DFT results

According to r2SCAN+rVV10, a surface Co atom (bonded to 9 Co, and to Al of the adsorbate; level with the adsorbate-free surface's top heavy atom; one of 3 alike) beside the adsorbed product of the step AlMe3 → AlMe2* + Me* on bare Co(0001) (coverage 1.19 per nm²) (remark: the product may have lower forms) has a smallest bonded Co–Co distance of 2.38 Å, a max. Co-Co bond distance of 2.48 Å and a Co(surface)-Al(adsorbate) bond distance of 2.56 Å.